DFT results

| Formula | Symmetry | Case | Method | ΔM_tot of the cell on adding one C atom [μB] |
|---|---|---|---|---|
| Cu3Pt5 | R-3m | C_{i} defect | r2SCAN meta-GGA | 0.00 |
| Nb5N6 | P63/mcm | C_{i} defect | r2SCAN meta-GGA | 0.00 |
| Ti4N3 | R-3m | interstitial C | r2SCAN meta-GGA | 0.00 |